[HSE06] AgGaOS (No. 14): theoretical band-gap energy = 1.81 eV